Q: What does PET-OMat-S (machine-learned potential) give for the (010) surface of LiCNS in Pnma (9.1 Å film)?
A: The surface energy γ is 0.10 J m⁻².

Q: What does PET-OMat-S (machine-learned potential) give for the (010) face of Au<sub>5</sub>Cu in #65 (thickness t = 12.2 Å)?
A: The surface energy γ is 0.76 J m⁻².

Q: What does vdW-DF2 give for the (001) face of orthorhombic calcium zirconate (thickness t = 8.3 Å) (remark: doubtful: it includes the strain energy of another functional's geometry)?
A: The surface energy γ is 1.21 J m⁻².

Q: What does r2SCAN+D4 give for the (110) face of Fr<sub>2</sub>Te<sub>3</sub> in #36 (thickness t = 13.9 Å)?
A: The surface energy γ is 0.20 J m⁻².

Task: estimate the DFT-r2SCAN result for the (11-20) face of Cd<sub>3</sub>HgZnS<sub>5</sub> in #160 (thickness t = 6.1 Å).
Answer: surface energy γ 0.43 J m⁻²

Q: What does DFT-HSE06 give for the (100) face of HfPd<sub>2</sub>Cu in #139 (thickness t = 9.8 Å) (remark: doubtful: it includes the strain energy of another functional's geometry)?
A: The surface energy γ is 2.00 J m⁻².

Task: estimate the DFT-PBEsol result for the (001) face of monoclinic zinc diarsenide (thickness t = 11.7 Å).
Answer: surface energy γ 0.64 J m⁻²

Q: What does PET-OMat-S (machine-learned potential) give for the (100) face of orthorhombic chromium monoboride (thickness t = 7.2 Å)?
A: The surface energy γ is 3.92 J m⁻².

Task: estimate the SevenNet-l3i5 (machine-learned potential) result for the (001) face of RhNi<sub>5</sub>Cu<sub>6</sub> in #10 (thickness t = 12.3 Å).
Answer: surface energy γ 1.55 J m⁻²

Task: estimate the DFT-PBEsol result for the (11-20) face of YAlCO in #186 (thickness t = 3.4 Å).
Answer: surface energy γ 1.48 J m⁻²

Q: What does WC give for the (10-10) surface of Y3As2Bi in P-3m1 (14.3 Å film) (remark: doubtful: it includes the strain energy of another functional's geometry)?
A: The surface energy γ is 1.59 J m⁻².

Q: What does DFT (LDA) give for the (100) surface of BaAu2InSn in I-4m2 (4.6 Å film) (remark: doubtful: it includes the strain energy of another functional's geometry)?
A: The surface energy γ is 0.78 J m⁻².

Task: estimate the AM05 result for the (11-20) face of MnCuGa in #187 (thickness t = 6.1 Å) (remark: doubtful: it includes the strain energy of another functional's geometry).
Answer: surface energy γ 1.90 J m⁻²

Q: What does PET-MAD-S 1.6 (machine-learned potential) give for the (11-20) surface of Zr2Zn2GaAl in P-6m2 (6.4 Å film)?
A: The surface energy γ is 1.75 J m⁻².

Task: estimate the DFT-PBEsol result for the (100) face of TaW<sub>3</sub>Mo<sub>4</sub> in #71 (thickness t = 7.9 Å).
Answer: surface energy γ 3.89 J m⁻²

Q: What does SCAN+rVV10 give for the (110) face of CsAgS<sub>3</sub> in #15 (thickness t = 10.3 Å) (remark: doubtful: it includes the strain energy of another functional's geometry)?
A: The surface energy γ is 0.28 J m⁻².